## chalcopyrite CuBSe2 (I-42d), +3% uniaxial strain along [110], other dimensions held
PBEsol results
computed smallest direct gap: 1.303 eV

## orthorhombic InSbS3 (Cmc21), -1.2% [010] uniaxial strain
r²SCAN+D3(BJ) results
lattice constant a: 3.792 Å
lattice constant b: 18.79 Å
lattice constant c: 6.588 Å
density: 4.708 g/cm³
mean distance to the nearest neighbour: 2.583 Å
shortest distance from S to its first shell of neighbours: 2.546 Å

## Sc3Pt2 (P-3m1)
r2SCAN results
volume: 20.3 Å³ per atom

## Ag2CdSiS2Se2 (Fmm2)
HSE06 results
remark: without LO-TO splitting
top optical phonon: 478 cm⁻¹